Computed values

| Formula | Case | Method | Distance between the zinc solute and its closest rhodium neighbor [Å] | Distance between the zinc solute and its closest aluminum neighbor [Å] | net Bader charge of the Zn solute [e] | Voronoi cell volume of the Zn solute [Å³] |
|---|---|---|---|---|---|---|
| Zn_Rh at the Σ3 (112)[1-10] STGB in CsCl-type RhAl | energetically preferred site, 0.87 nm² of boundary area per solute atom | r2SCAN | 2.56 | 2.63 | -0.30 | 14.2 |